DFT results

tetragonal Na₂Cd₂O₃ (I4₁md, no. 109); DFT-PBE; net magnetic moment μ: 0.00 Bohr magnetons per atom
tetragonal CaLa₂Si₂ (P4/mbm, no. 127); r2SCAN+rVV10; net magnetic moment μ: 0.00 Bohr magnetons per atom
orthorhombic Be(HF₂)F (I2₁2₁2₁, no. 24); DFT-PBE; net magnetic moment μ: 0.00 Bohr magnetons per atom
hexagonal CrRh₃ (P6₃/mmc, no. 194); DFT-r2SCAN; net magnetic moment μ: 0.00 Bohr magnetons per atom
TiMo3Mn2B4 (Amm2); DFT-r2SCAN; net magnetic moment μ: 0.00 Bohr magnetons per atom
NaZnP (P63/mmc); DFT-HSE06; net magnetic moment μ: 0.00 Bohr magnetons per atom
Cr3Ir (Pm-3n); DFT-PBE; net magnetic moment μ: 0.00 Bohr magnetons per atom
monoclinic FeCoB₄ (P2₁/m, no. 11); DFT-PBE; net magnetic moment μ: 0.10 Bohr magnetons per atom
monoclinic Tl₅ScO₄ (P2/c, no. 13); r2SCAN+rVV10; net magnetic moment μ: 0.00 Bohr magnetons per atom
GaBrCl2 (C2/m); rev-vdW-DF2; net magnetic moment μ: 0.00 Bohr magnetons per atom
trigonal TiPdP₈ (P-31c, no. 163); DFT-r2SCAN; net magnetic moment μ: 0.00 Bohr magnetons per atom
LiTl2Cl3 (Cmcm); r2SCAN+rVV10; net magnetic moment μ: 0.00 Bohr magnetons per atom
cubic MgFeNi₆C (F-43m, no. 216); DFT-r2SCAN; net magnetic moment μ: 0.61 Bohr magnetons per atom
monoclinic FeNbCl₆ (C2, no. 5); r2SCAN+U+rVV10; net magnetic moment μ: 0.38 Bohr magnetons per atom
cubic FeVO₄ (F-43m, no. 216); PBE+U; net magnetic moment μ: 0.00 Bohr magnetons per atom
monoclinic K₂CeCu₂S₄ (C2/m, no. 12); DFT-r2SCAN; net magnetic moment μ: 0.00 Bohr magnetons per atom
AuInTe2 (I-42m); r2SCAN+rVV10; net magnetic moment μ: 0.00 Bohr magnetons per atom
orthorhombic AgF₂ (Cmmm, no. 65); DFT-r2SCAN; net magnetic moment μ: 0.00 Bohr magnetons per atom
cubic Si₁₅H₄ (F-43m, no. 216); DFT-PBE; net magnetic moment μ: 0.00 Bohr magnetons per atom
hexagonal TaBe₄C₃ (P6₃/mmc, no. 194); DFT-r2SCAN; net magnetic moment μ: 0.00 Bohr magnetons per atom
hexagonal Ba₂SrI₆ (P-6, no. 174); r2SCAN+rVV10; net magnetic moment μ: 0.00 Bohr magnetons per atom
orthorhombic SmRhO₃ (Pnma, no. 62); DFT-PBE (remark: 4f moments left out); net magnetic moment μ: 0.00 Bohr magnetons per atom
tetragonal BaMn₂AsP (I4mm, no. 107); DFT-r2SCAN; net magnetic moment μ: 0.00 Bohr magnetons per atom
Ta2NiSi2 (Immm); DFT-r2SCAN; net magnetic moment μ: 0.00 Bohr magnetons per atom